CsCu3SeS2 (P42/mmc, no. 131) was studied in DFT-r2SCAN, where its volume per atom equals 20.7 Å³ per atom.

Sr2V3O9 (Cc, no. 9) was studied in r2SCAN+U, where its volume per atom equals 13.2 Å³ per atom.

WH2 (P63mc) was studied in DFT-r2SCAN, where its volume per atom equals 7.0 Å³ per atom.

Within r2SCAN+rVV10, strontium zirconium selenide (SrZrSe3) (Pnma, no. 62) is found to have a volume per atom of 25.8 Å³ per atom.

Within DFT-PBEsol, Ta4C3 (P63/mmc) is found to have a volume per atom of 12.2 Å³ per atom.

Within optB88-vdW, AlAsSe3 (Cmc21, no. 36) is found to have a volume per atom of 25.3 Å³ per atom.

Within r2SCAN+rVV10, NaPbBiSe3 (Imm2, no. 44) is found to have a volume per atom of 27.1 Å³ per atom.

Within DFT-r2SCAN, ScCoAlB6 (Pmma, no. 51) is found to have a volume per atom of 8.5 Å³ per atom.

Within DFT-r2SCAN, TiRuO4 (Cmmm) is found to have a volume per atom of 10.6 Å³ per atom.

Within HSE06+D3, BAsO3 (P212121, no. 19) is found to have a volume per atom of 12.8 Å³ per atom.

Within r2SCANh, Ba3Nb5O14N (Pc) is found to have a volume per atom of 14.0 Å³ per atom.

CaNbN2 (R-3m, no. 166) was studied in DFT-r2SCAN, where its volume per atom equals 12.1 Å³ per atom.

Within r2SCAN+U, Tm2CuFeO6 (P21/c) is found to have a volume per atom of 10.8 Å³ per atom.

Within r2SCAN+rVV10, Pb3SnGe4Te8 (Cm) is found to have a volume per atom of 30.2 Å³ per atom.

Within DFT-r2SCAN, LiGa3Sb2S2 (P-4m2, no. 115) is found to have a volume per atom of 24.3 Å³ per atom.

Na10CaPdSc6O16 (C2/m, no. 12) was studied in DFT-r2SCAN, where its volume per atom equals 12.3 Å³ per atom.